Formula & Symmetry & Case & Theory & Remark & Result \\
\hline
a free-standing (011) film of 16 cation layers cut from monoclinic (P21/c) ZrO2 & - & bare & PBEsol on r2SCAN+rVV10 geometries & not checked against measurements & surface formation energy (mean of both faces) 1.5 J m⁻²; energy with respect to the bulk monoclinic (P21/c) phase 220.4 meV per cation; absolute value of the vacuum-level discontinuity across the film 0.00 eV \\
vacuum-separated Hf$_{0.5}$Zr$_{0.5}$O$_2$ (101) slab containing 5 cation planes and constructed from the tetragonal structure (space group P42/nmc) & - & indices defined for lattice constants 3.6, 3.6, 5.2 Å, hafnium and zirconium occupying alternate planes, double-sided adsorption with 5 H$_2$O per side in a 45 Å² cell & one-shot HSE06 on r2SCAN+rVV10 orbitals and geometries & the same calculation in r2SCAN+rVV10 missed its lab check & surface formation energy (mean of both faces, relative to the crystal and free H2O at 0 K) -0.4 J m⁻²; integral adsorption energy per H$_2$O, starting from the uncovered film (negative for exothermic uptake) -0.877 eV \\
Pca2_1 HfO$_2$ (111) slab in vacuum (3 cation layers) & - & c-axis polarization, 45 Å² cell, 4 H$_2$O added to each surface, 1 H⁺ relocated from the positively poled to the negatively poled surface & PBEsol on r2SCAN+rVV10 geometries & not checked against measurements & surface formation energy (mean of both faces, relative to the crystal and free H2O at 0 K) -0.4 J m⁻²; energy with respect to the bulk monoclinic (P21/c) phase and isolated H$_2$O at 0 K -136.9 meV per cation; relative energy of the parent bulk polymorph, referenced to bulk monoclinic P21/c 60.0 meV per cation; total adsorption energy E$_{ads}$ of H$_2$O per cell, referenced to the clean film (negative = exothermic) -9.907 eV \\
CoSi$_2$ & - & (153) slab, fluorite structure, unreconstructed, vicinal to (111), terraces terminated by a complete Si-Co-Si trilayer, most stable edge termination in PBEsol at mid-range chemical potentials, lowest-coordinated atom 5-fold Si, Si excess of 1 per period relative to bulk plus terraces & r2SCAN+rVV10 on rescaled PBEsol geometries & not checked against measurements & surface formation energy (chemical potentials midway between the pure elements' limits) 2.3 J m⁻² \\
free-standing (110)-oriented anatase TiO$_2$ film (I41/amd, 12 cation layers thick) & - & 1 H$_2$O adsorbed on each surface per 25 Å² cell & HSE06 on r2SCAN+rVV10 geometries & the same calculation in r2SCAN+rVV10 missed its lab check & surface formation energy (mean of both faces, relative to the crystal and free H2O at 0 K) 0.3 J m⁻²; integral adsorption energy per H$_2$O, starting from the uncovered film (negative for exothermic uptake) -1.426 eV \\
RhAl & Pm-3m & (210) slab, outer planes as cut: Al/Rh/Al/Rh at depths of 0.0/0.7/1.3/2.0 Å & optB88-vdW//rev-vdW-DF2 & not checked against measurements & surface formation energy (at mid-range chemical potentials) 2.0 J m⁻² \\
(001)-cut slab of alpha-PbO$_2$-type SnO$_2$ (Pbcn) with 4 cationic layers and vacuum on both sides & - & indices in the a, b, c = 4.7, 5.7, 5.2 Å setting, adsorbate-free & PBEsol on r2SCAN+rVV10 geometries & not checked against measurements; it may have no barrier to the lower form; only metastable & surface formation energy (mean of both faces) 1.5 J m⁻²; energy relative to bulk rutile (P42/mnm) 683.6 meV per cation; absolute value of the vacuum-level discontinuity across the film 0.16 eV \\